Simulation summary

We ran r2SCAN on amorphous NiCaWP (atomic ratio Ni:Ca:W:P = 67:16:5:12) (remark: a learned potential made the glass) and found that its Kubo-Greenwood resistivity at 300 K is 186 μΩ-cm.
When amorphous Pd2CuNiP is calculated with r2SCAN (remark: a learned potential made the glass), the Kubo-Greenwood resistivity at 300 K is 149 μΩ-cm.